Computed values

r2SCAN ΔSCF on r2SCAN+rVV10 geometries predicts that an O atom (in C8H13HfO; bonded to C and Hf; accepting an H bond from O) of the adsorbed product of the step O-H* + Hf(MeCp)2Me(OMe) → O-Hf(MeCp)Me(OMe)* + MeCpH on SiO2(101) (α-cristobalite, single SiOH: 4.9 nm⁻²) (at a coverage of 0.61/nm²) (remark: its lab check passed, but had no case like this; the product may have lower forms) has a core-level O 1s binding energy (from the vacuum level of the adsorbate-free surface, calibrated to one measured line) of 537.22 eV, a core-level O 1s binding-energy shift (relative to the substrate's own line) of -0.75 eV, an initial-state part of the O 1s shift (relative to the substrate's own line) of -0.15 eV and a final-state (screening) part of the O 1s shift (relative to the substrate's own line) of -0.60 eV.